## diamond cubic elemental silicon (space group Fd-3m, No. 227), substitutional Ni, charge +1, spin 1/2, about C3v symmetry, nucleus: Si with 4 Si at 2.35 to 2.37 Å, 3.92 Å from the atom with the most spin, mean of 3 alike
DD-PBE0 on HSE06 geometries results
remark: sensitive to the k-mesh; the isotropic part lacks core polarization
isotropic hyperfine interaction with the ²⁹Si nucleus: -16.2 MHz
²⁹Si anisotropic hyperfine parameter b (with A∥ = a + 2b): -4.82 MHz

## cubic indium monoarsenide (space group F-43m, No. 216), Al-on-In substitution
r2SCAN+rVV10 with HSE06 band edges results
remark: this method missed its lab check
only stable charge state: 0.00 e

## gas-phase dissociative electron attachment e⁻ + n-C3F7OCF=CF2 → CF2CFOCF2CF2 + CF3⁻, parent molecule: perfluoro(propyl vinyl ether)
PBE0-D3(BJ)//ωB97X-D3(BJ) results
remark: not checked against measurements
thermodynamic threshold (T = 0 K): 2.16 eV

## bare (010) surface of NiSi (space group Pnma, b < a and b < c), Si atom (in FSi; bonded to F, and to Ni and 2 Si of the surface) of reacted SiF2 (split into FSi (on Ni and Si) and F (on Si)), coverage 0.89 per nm²
r2SCAN+rVV10 results
remark: the thin slab distorts; the surface is metastable, as it has a lower form; other products may be lower
bond length d(Si-F): 1.60 Å
d(Si–Ni_surf): 2.34 Å
shortest bond length Si-Si (to the surface): 2.38 Å
longest bond length Si-Si (to the surface): 2.41 Å
height along the surface normal, measured from the adsorbate-free slab's topmost heavy atom: 1.2 Å